Calculated properties

Calculations on the Al-F complex (substitutional Al and off-center substitutional F on two Mo sites) in Mo (molybdenum) (space group Im-3m) (separated by 2.45 Å, their lattice sites by 2.73 Å, 1 host atom adjacent to both, 4 Mo around F, 108-site supercell) with r2SCAN yield a shortest fluorine-molybdenum distance of 2.18 angstrom and a F off-site displacement of 1.07 angstrom.
With r2SCAN with HSE06 band edges, we obtain for N on F's site in rutile MgF2 (space group P42/mnm) (in the growth that favours it most, with chemical potentials relative to the elements of -1.03 eV for N and -5.29 eV for F) (remark: an unsure finite-size correction; not checked against measurements) a ΔEf(q = +3) with the Fermi energy at the VBM of -2.17 eV.
With HSE06 ΔSCF on r2SCAN+rVV10 geometries, we obtain for a surface In atom (bonded to 4 O, and to Cl of the adsorbate; 1.3 Å below the adsorbate-free surface's top heavy atom) beside intact adsorbed TiCl4 on amorphous InGaZnO4 with 6.9 OH groups/nm² (areal coverage of 0.86 per square nanometer) (remark: its lab check passed, but had no case like this; one small patch, and a learned potential made the glass; the surface is metastable, as it has a lower form; a bond of the surface opens) an In 3d5/2 binding energy shift relative to the substrate peak of 0.77 eV.
With PBE0-D3(BJ), we obtain for the gas-phase reaction Al(NiPr2)3 → Al(NiPr2)2 + NiPr2 (remark: not checked against measurements) a bond dissociation enthalpy (BDE) at 298 K of 342.8 kJ mol⁻¹ and a ΔrS(298 K, 1 bar) of 238 J/(mol K).